Q: What does r2SCAN meta-GGA give for Al4As2NP (space group R3m)?
A: The volume is 19 Å³ per atom.

Task: estimate the SevenNet-l3i5 (machine-learned potential) result for Be3HgS2Te2 (space group P3m1) (remark: doubtful: it relaxed to a cell whose proportions differ from the given one's by over 8%).
Answer: volume 26 Å³ per atom

Q: What does r2SCAN meta-GGA give for HfNiPd2 (space group I4/mmm)?
A: The volume is 15 Å³ per atom.

Q: What does r2SCAN meta-GGA give for As3HgMgPSi2 (space group P1)?
A: The volume is 23 Å³ per atom.

Task: estimate the PET-OMat-S+D3(BJ) (machine-learned potential) result for H4La2S (space group R-3m).
Answer: volume 14 Å³ per atom

Task: estimate the SevenNet-0 (machine-learned potential) result for CdSe3TeZn3 (space group P3m1).
Answer: volume 26 Å³ per atom

Q: What does r2SCAN meta-GGA give for Sn2Ti (space group Fddd)?
A: The volume is 21 Å³ per atom.

Task: estimate the optPBE-vdW result for NTi3 (space group Cmmm).
Answer: volume 14 Å³ per atom

Q: What does r2SCAN meta-GGA give for NaAgHgGeSSe3 (space group P1)?
A: The volume is 27 Å³ per atom.

Task: estimate the HSE06 hybrid DFT result for Cl4Cs2Yb (space group I4/mmm) (at 1.5 GPa).
Answer: volume 35 Å³ per atom

Q: What does PET-OMat-S (machine-learned potential) give for C5Nb4SiW2 (space group P3m1)?
A: The volume is 12 Å³ per atom.

Q: What does HSE06 hybrid DFT give for KNaIn2I2Br2 (space group P2/m)?
A: The volume is 39 Å³ per atom.